| crystal | space group | system | method | remark | magnetic moment (per 1-atom cell, at 24.5% shear strain) [μB] | magnetic moment (per 1-atom cell, at 28% shear strain) [μB] | magnetic moment (per 1-atom cell, at 31.5% shear strain) [μB] | magnetic moment (per 1-atom cell, at 35% shear strain) [μB] |
|---|---|---|---|---|---|---|---|---|
| Fe | #229 | in shear on (110) along [001], other stresses relaxed | DFT (PBEsol) | past the first instability in PBEsol | 2.23 | 2.24 | 2.25 | 2.26 |